## tetragonal TiAl (space group P4/mmm, no. 123), interstitial O (O_i) diffusion, along the slowest axis, only weakly anisotropic
r2SCAN + harmonic transition-state theory results
remark: not checked against measurements; run without spin, though r2SCAN would give the crystal moments; a lower path may have been missed; reaching this path from the most stable site may cost more
log10 of the diffusivity in m²/s (100 °C): -24.0
log10 of the diffusivity in m²/s (400 °C): -15.9
log10 of the diffusivity in m²/s (800 °C): -12.2
activation energy of diffusion (Arrhenius slope at 400 °C): 1.33 eV
log10 of the diffusion prefactor D0 in m²/s (400 °C): -6.0

## a-Al2O3 with a surface OH coverage of 7.2 per nm², reaction C3H7Cl2OSi* + H* → C3H8Cl2OSi at a full inhibitor layer of trichloro(propyl)silane (bound by Si(nPr)Cl3 + H* → SiC3H7Cl2* + HCl; 2.7 per nm²), slab cell with a surface area of 1.11 nm²
transition-state theory on r2SCAN+rVV10 results
remark: this method missed its lab check on layers' densities and losses; one patch of a glass that a learned potential made; the loss may only thin the layer; the slab has a lower form
log10 of the net rate per site in s⁻¹, ignoring competing reactions (150 °C): -1.3
log10 of the net rate per site in s⁻¹, ignoring competing reactions (250 °C): 2.5
log10 of the net rate per site in s⁻¹, ignoring competing reactions (350 °C): 5.0
log10 of the net rate per site in s⁻¹, ignoring competing reactions (450 °C): 6.8

## gas-phase ion-pair formation e⁻ + Me2NNH2 → CH3NNH2⁺ + CH3⁻ + e⁻, parent molecule: 1,1-dimethylhydrazine
r2SCAN-D4//ωB97X-D3(BJ) results
remark: not checked against measurements
thermochemical threshold energy at 0 K: 9.56 eV

## V_O with added H near the a-SiO2/a-InGaZnO4 interface, 0.3 Å from interface 1 on the amorphous SiO2 side
r2SCAN results
remark: one site in one model; a nearby site is lower; a lower state of another sort isn't counted; the passivant doesn't stay bonded at the defect; its depth differs with its charge; not checked against measurements
binding energy (positive if bound) relative to interstitial H 4.1 Å into the amorphous SiO2 (Fermi level at the VBM of amorphous InGaZnO4): 0.51 eV

## amorphous In2O3 (a-In2O3), O atom (bonded to 3 In; 3.58 Å from the defect) at an O vacancy (charge 0; the missing O was bonded to 4 In; nearest metals In at 1.8 Å, In at 2.2 Å, In at 2.9 Å, In at 3.0 Å and In at 3.1 Å)
r2SCAN results
remark: such values missed their lab check; a learned potential made the glass; it may ionize in a larger cell; includes a lasting rearrangement of the glass; the sign means little, as η is near 1
quadrupole coupling C_Q of ¹⁷O: 3.05 MHz
field-gradient asymmetry η: 0.91

## amorphous gallium-zinc oxide (1:2 Ga:Zn), O atom (bonded to 1 Ga and 3 Zn; 3.07 Å from the defect) at an O vacancy (charge 0; the missing O was bonded to 2 Ga and 2 Zn; nearest metals Ga at 1.6 Å, Ga at 1.7 Å, Zn at 2.6 Å, Zn at 2.8 Å and Zn at 3.3 Å)
HSE06 on r2SCAN geometries results
remark: such values missed their lab check; a learned potential made the glass; includes a lasting rearrangement of the glass
quadrupole coupling C_Q of ¹⁷O: 2.64 MHz

## cleavage of the Ge–O bond by HBr in water for the Ge(OH)3-OGe(OH)3 cluster model of GeO2, extra explicit H2O: 3, etchant: 1 mol/L, preassociated, mechanism: associative
LC-ωPBE-D3(BJ)/SMD//B3LYP-D4 results
remark: this method missed its lab check; the change with temperature is unreliable
log10 of the Eyring rate per bond in s⁻¹ (80 °C, 1 mol/L of preassociated etchant): 4.7

## Ni2Si (space group Pnma), slip by [010] on (001), between atomic planes 0.61 Å apart, axes b < a < c
r2SCAN results
slip vector length: 3.698 Å

## Si, Cl on a lattice site, N↑ − N↓ equivalent to 0 μB at q = +1 and 1 μB at q = 0
r2SCAN results
remark: the spin is unsure; may be a broken-symmetry spin state; other motions may carry the capture; such barriers missed their lab check, and real ones can be far lower
Marcus capture barrier (electron capture at charge +1): 0.11 eV

## amorphous InGaZnO4 (a-InGaZnO4), In atom (bonded to 5 O; to 6 O without the defect; 2.46 Å from the defect) at an O vacancy holding one H (charge -1; as H on metal; the missing O was bonded to 2 In and 2 Zn; nearest metals In at 2.0 Å, Zn at 2.0 Å, In at 2.5 Å, Zn at 2.8 Å and Ga at 3.6 Å)
r2SCAN results
remark: such values missed their lab check, which had only other elements; a learned potential made the glass; it may ionize in a larger cell; metals trap two of the electrons, and in HSE06 such forms are almost never as stable as charge +1; the sign means little, as η is near 1
quadrupole coupling C_Q of ¹¹⁵In: 244 MHz
field-gradient asymmetry η: 0.94

## Rh (space group Fm-3m), randomly placed interstitial B atoms, 5.8 per 100 lattice sites
r2SCAN on PBEsol geometries results
rough share of the projected density of states at the Fermi level (on Rh): 100 %
rough share of the projected density of states at the Fermi level (on B): 0.0 %

## N dopant at the O site of amorphous In-Zn-O with cation ratio In:Zn = 1:3, O site whose first shell was Zn at 1.92, 1.96, 1.99 and 2.02 Å, electron chemical potential at the CBM, atomic chemical potentials set by ½N2 and ½O2
HSE06 (relaxed in HSE06) results
remark: a learned potential made the glass; not checked against measurements, and a related check on crystals missed; one site in one model
formation energy (charge +1): 4.80 eV
formation energy (charge 0): 4.70 eV
formation energy (charge -1): 4.38 eV

## antiparallel bilayer of GaS on H-MoTe2 with its upper layer shifted 7/12 of the cell's long diagonal from AbA AccA stacking, sites lettered from the bottom, anions in capitals, strained to a common lattice, AbA BaaB is at 1/3
r2SCAN+rVV10 results
remark: not checked against measurements
energy relative to AbA BaaB stacking: 18.48 meV per unit cell
interlayer spacing between the facing atomic planes: 3.506 Å
electrostatic potential step (vacuum above minus below): 36.5 mV

## amorphous In-Zn oxide (In:Zn = 1:1), H on metal at interstitial H (charge -1)
r2SCAN results
remark: such values missed their lab check, which had only other elements; a learned potential made the glass; some sites may ionize in a larger cell; some sites include a lasting rearrangement of the glass; most sites probably have a lower form
size of the quadrupole coupling C_Q of ²H (mean over 16 sites): 0.057 MHz
size of the quadrupole coupling C_Q of ²H (lowest of 16 sites): 0.030 MHz
size of the quadrupole coupling C_Q of ²H (highest of 16 sites): 0.094 MHz
scatter (1σ) of the size of the quadrupole coupling C_Q of ²H (over 16 sites): 0.017 MHz
size of the quadrupole coupling C_Q of ²H (mean over the 3 sites where it's bonded to 2 In): 0.049 MHz
size of the quadrupole coupling C_Q of ²H (mean over the 6 sites where it's bonded to 1 In and 1 Zn): 0.070 MHz

## O interstitial in an amorphous In-Ga mixed oxide (In:Ga = 3:1 by moles of metal), at a site where it rests at charge 0 as a peroxide ion, with O bonded to In at 2.16 Å, In at 2.25 Å, In at 2.45 Å, and O bonded to Ga at 2.01 Å, In at 2.10 Å
HSE06 (relaxed in HSE06) results
remark: a learned potential made the glass; not checked against measurements, and a related check on crystals missed; one site in one model; a lower form of another sort isn't counted
transition level below conduction band (0/-1): -0.19 eV
transition level below conduction band (-1/-2): 1.29 eV
transition level above valence band (0/-1): 2.55 eV
transition level above valence band (-1/-2): 1.07 eV

## freestanding HfO2 membrane with (001) faces and 3 cation layers, derived from the tetragonal P42/nmc polymorph, indexing cell: 3.6 × 3.6 × 5.2 Å, adsorbates: none, symmetry: constrained
LDA on r2SCAN+rVV10 geometries results
remark: not checked against measurements; keeps its phase only while its symmetry is held
surface energy (mean of both faces): 1.69 J/m²
energy relative to the bulk monoclinic (P21/c) phase: 1009.4 meV per cation
magnitude of the difference between its faces' vacuum levels: 0.00 eV

## β-Si3N4 (space group P6_3/m, no. 176), Ta-for-Si substitution, global-minimum configuration found for each charge state
HSE06 results
remark: the spin is unsure; not checked against measurements
relaxation volume (charge -1, Fermi level at the valence band top): 11.5 Å³
relaxation volume (charge -1, Fermi level at the conduction band bottom): 9.3 Å³
slope of the formation energy with tensile biaxial strain in the (001) plane (charge -1, Fermi level at the valence band top): -229 meV/%
slope of the formation energy with tensile strain under uniaxial stress along [100] (charge -1, Fermi level at the valence band top, minimum over orientations): -154 meV/%
slope of the formation energy with tensile strain under uniaxial stress along [100] (charge -1, Fermi level at the valence band top, maximum over orientations): 8 meV/%

## H loss from hfac* to give CF3C(O)CC(CF3)O* and H* on the (111) surface of copper, hfac: hexafluoroacetylacetonate
harmonic transition-state theory on RPBE//rev-vdW-DF2 results
log10 of the forward rate constant in s⁻¹ (200 °C): 0.2
log10 of the forward rate constant in s⁻¹ (300 °C): 2.3
log10 of the forward rate constant in s⁻¹ (400 °C): 3.8
log10 of the backward rate constant in s⁻¹ (300 °C, per site at unit coverages): 7.6

## amorphous oxide with a metal composition of In:Ga:Zn = 2:1:1, Ga atom (with a share of the trapped electrons; neighbours O at 1.85, 1.85 and 1.97 Å; nearest metal In at 2.77 Å; 5.24 Å from the defect) at interstitial H (charge -1; as a hydroxyl; nearest metals Ga at 2.4 Å, Zn at 2.6 Å, Ga at 2.6 Å, Ga at 2.6 Å and In at 2.9 Å)
r2SCAN results
remark: not checked against measurements; a learned potential made the glass; the structure isn't a minimum in HSE06; metals trap two of the electrons, and in HSE06 such forms are almost never as stable as charge +1; includes a lasting rearrangement of the glass; without the cell's charged background, about 0.2 eV higher per unit of positive charge; with the core hole its sign may differ
initial-state Ga 1s binding-energy shift (relative to its element's mean in the defect-free film): 0.34 eV
initial-state Ga 1s binding-energy shift (relative to the same atom without the defect): 0.49 eV

## sinoite (Si2N2O), vacancy-N pair (v_O–N_O), charge 0, spin 1/2, about Cs symmetry, nucleus: N with 3 Si at 1.72 to 1.73 Å, 2.74 Å from the atom with the most spin, mean of 2 alike
DD-PBE0 on HSE06 geometries results
isotropic ¹⁴N hyperfine coupling a: 1.71 MHz
axial ¹⁴N hyperfine coupling b (A∥ = a + 2b): 1.68 MHz
quadrupole coupling eQVzz/h of ¹⁴N: -2.10 MHz
net spin on the atom (in its Voronoi cell): 0.026 electrons

## anatase TiO2 supercell of 8 formula units with 1 Ti replaced by Ca and 1 O vacancy, lowest in energy of the configurations sampled, Cm structure relaxed to zero stress, undistorted anatase axes a ≤ b
PBEsol results
remark: not checked against measurements; the anatase cell is probably only metastable
lattice constant a: 3.762 Å
lattice constant b: 3.821 Å
lattice constant c: 10.061 Å
volume per formula unit: 36.16 Å³
largest deviation of a cell angle from 90°: 0.3 degrees

## tetragonal rutile SnO2, Au-for-Sn substitution, net charge +1 e
r2SCAN results
distance from Au to O (the 6 nearest O): 2.02 Å
stretching force constant between Au and O (the 6 nearest O): 12.3 eV/Å²

## 5-fold site on the ScF3(100) surface, reaction Sc(acac)2* + F* → Sc vacancy + ScF(acac)2(g) at a top Sc atom (originally bonded to 5 F), A = 1.62 nm² per surface cell
ωB97M-V//r2SCAN+rVV10 results
remark: not checked against measurements; a state may be metastable; crowded by its periodic images; the vacancy's form may be peculiar to r2SCAN+rVV10
desorption energy of the etch product: 4.86 eV

## the reaction CHOH* → HCO* + H* on Ru(0001)
RPBE//rev-vdW-DF2 results
remark: not checked against measurements
reaction energy (each species adsorbed separately): -0.57 eV